compound, symmetry, functional, magnetisation μ0M in r2SCAN [T]
I6 Ra1 Tc1, No. 166, r2SCAN meta-GGA, 0.00
Ga1 Ir4 Li1 Mn2, No. 166, r2SCAN meta-GGA, 0.00
ferric antimonate, No. 109, r2SCAN meta-GGA, 0.00
I1 Mn2 N1, No. 166, r2SCAN meta-GGA, 0.00
manganese selenophosphate, No. 148, r2SCAN meta-GGA, 0.00
F8 Fe1 Os1, No. 12, r2SCAN meta-GGA, 0.00
Cl6 Mn1 Na1 W1, No. 149, r2SCAN meta-GGA, 0.00
Rb3CrF6, Fm-3m, r2SCAN meta-GGA, 0.19